{"formula": "monoclinic BBaF3O", "sg": "P21/c", "xc": "HSE06", "calculated largest energy gap near the Fermi level [eV]": 8.723, "calculated occupied-unoccupied gap [eV]": 8.723}
{"formula": "Pd3AuSn6", "sg": "R-3m", "case": "(11-20) surface, 4.4 Å film", "xc": "PBEsol", "surface energy σ [J m-2]": 0.8}